Calculated properties

We ran G0W0@r2SCAN, before the exciton on CaBa2P2 in P21/c and found that its calculated G0W0 band gap without excitonic effects is 2.47 eV.